{"compound": "TiNbWAl", "space_group": "F-43m", "system": "neutral W-on-Nb antisite, 32-atom cell", "method": "r²SCAN", "DOS near E_F (about ±0.4 eV) [states/eV per atom]": 0.699}
{"compound": "NbMo₃WAl", "space_group": "Cm", "method": "HSE12s", "DOS near E_F (about ±0.4 eV) [states/eV per atom]": 0.524, "ΔE_mix vs. C2/m Mo₄WAl and C2/m Nb₄WAl [meV per atom]": -4.395}